Simulation summary

compound; symmetry; lab value; method; remark; enthalpy of formation [eV per atom]
BaRh₂AsP; #107; -; HSE06 hybrid DFT; -; -1.1
Be₄TeO₃; #215; -; MACE-MPA-0 (machine-learned potential); -; -1.6
Hg3MgSe2Te2; R3m; -; GGA-PBEsol; -; -0.4
Ga3AlP3N; Pmm2; -; BEEF-vdW; -; -0.4
ferroelectric orthorhombic HfO₂; -; HfO2 (monoclinic, P21/c): formation enthalpy -1113 kJ/mol, or -3.8457 eV/atom (298 K); DFT-LDA; -; -4.0
La₂Ag₂Al; #71; -; SevenNet-0 (machine-learned potential); -; -0.3
RbNaAg₂Te₂; #164; -; optB88-vdW; -; -0.6
Cu₂GeTe₃; #44; Cu2GeTe3 (phase not stated): formation enthalpy -92 kJ/mol (298 K, EMF); r2SCAN+SOC; doubtful: it includes the strain energy of another functional's geometry; -0.1